Calculated properties

crystal & symmetry & system & theory & total magnetic moment per atom [μB/atom] \\
\hline
monoclinic Cr$_{3}$K$_{2}$CsTe$_{6}$ & C2/m & spins ferromagnetic & DFT (PBEsol) & 0.75 \\